Calculated properties

* MgHg₂O₃ (space group Cmc2₁, orthorhombic): MACE-MPA-0 (machine-learned potential) bulk elastic modulus 91 GPa
* ordered Sn₀.₁Si₀.₄Ge₀.₅ (space group I4̄m2, tetragonal): DFT-PBE bulk elastic modulus 67 GPa
* RuNiSi₂ (space group P4/mmm, tetragonal): DFT-PBE bulk elastic modulus 216 GPa
* In3PAs2 (space group Imm2): GFN1-xTB (tight binding) bulk elastic modulus 58 GPa
* Ti2SeTe3 (space group P3m1): rev-vdW-DF2 bulk elastic modulus 33 GPa
* Au₂PdIn (space group P4/mmm, tetragonal): PET-MAD-S 1.6 (machine-learned potential) bulk elastic modulus 117 GPa
* GaLuO₃ (space group R3, rhombohedral), cell parameters taken from GaScO₃: DFT-PBEsol bulk elastic modulus 208 GPa
* HfSSe (space group R3m, rhombohedral): PET-OMat-S (machine-learned potential) bulk elastic modulus 44 GPa
* fluorite-type PtSn2 (space group Fm-3m): DFT-PBEsol bulk elastic modulus 108 GPa
* Zr₃N₄ (zirconium(IV) nitride) (space group I4̄3d, cubic): MACE-MPA-0 (machine-learned potential) bulk elastic modulus 65 GPa [measured: Zr3N4 (cubic, I-43d): bulk modulus 224 GPa]
* CdInAlO₄ (space group R3m, rhombohedral): MACE-MPA-0+D3(BJ) (machine-learned potential) bulk elastic modulus 151 GPa
* Ta₆VC₇ (space group Immm, orthorhombic): PET-OMAD-S (machine-learned potential) bulk elastic modulus 302 GPa
* Pb₄SSe₂Te (space group Pmmm, orthorhombic): PET-OMat-S (machine-learned potential) bulk elastic modulus 44 GPa
* TaAlN₂ (space group P3̄m1, trigonal): MACE-MPA-0 (machine-learned potential) bulk elastic modulus 267 GPa
* NaBiTi₂O₆ (sodium bismuth titanate) (space group P4mm, tetragonal): MACE-MPA-0+D3(BJ) (machine-learned potential) (remark: doubtful: it relaxed to a cell whose proportions differ from the given one's by over 8%) bulk elastic modulus 73 GPa
* half-Heusler ScNiBi (space group F4̄3m, cubic): DFT-PBEsol bulk elastic modulus 101 GPa